First-principles data

With HSE06 hybrid DFT, we obtain for a lanthanum atom occupying an yttrium lattice site (La_Y) in Ba2YPdO6 (Fm-3m, no. 225) (on 1 of 4 sublattice sites) a substitution energy of 1.08 eV.
With HSE06 hybrid DFT, we obtain for a cadmium atom occupying a gold lattice site (Cd_Au) in Ag3AuSe2 (R32, no. 155) (on 1 of 4 sublattice sites) a substitution energy of 0.54 eV.